First-principles data

anatase-type SnO2 (I41/amd), -4.5% biaxial strain in the (100) plane
functional: GW (G0W0 from PBE)
computed lowest direct bandgap: 4.321 eV
experiment: unstrained SnO2 (rutile, P42/mnm): band gap = 3.7 eV (0 K)

orthorhombic Si2CSn (Pmm2), at a pressure of 6 GPa
functional: PET-OMAD-S (machine-learned potential)
average volume per atom: 16.5 Å³/atom

orthorhombic Ga2Zn3Ag3 (Amm2)
functional: MACE-MPA-0 (machine-learned potential)
remark: without LO-TO splitting
ω_max(Γ): 161 cm⁻¹

InS (C2/m)
functional: PBE+D3(BJ)
shortest In nearest-neighbor distance: 2.553 Å